compound & space group & system & method & hole mass (harmonic mean over directions) [m_e] \\
\hline
PbWO4 & P213 & at the lattice parameters of WSnO4 & PBEsol & 4.337 \\
C18H4F4N4S4 & P-1 & at 1.5 GPa & r2SCAN+D3(BJ) & 1.445 \\